According to HSEsol, elpasolite Cs2AgScBr6 has a calculated VBM–CBM gap of 4.06 eV.

According to HSE06, YScIn2N4 in Pmm2 (-2% uniaxial strain along [001]) has a calculated VBM–CBM gap of 2.59 eV.

According to rVV10, monoclinic Au-Ag compound Au3Ag2 in C2/m, #12 (under an applied pressure of 8 GPa) has a calculated VBM–CBM gap of 0.00 eV.

According to WC, cubic barium titanium tin oxide (Ba2TiSnO6) in Fm-3m, #225 (under an applied pressure of 6 GPa) has a calculated VBM–CBM gap of 3.18 eV.